Simulation summary

amorphous mixed oxide of indium, gallium and zinc in the atomic proportions 1:2:1, Ga atom (bonded to 4 O at 1.81 to 1.89 Å), defect-free, quenched sample 1 by LAK on r2SCAN geometries (remark: such values missed their lab check; a learned potential made the glass) -> C_Q(⁷¹Ga) 22.1 MHz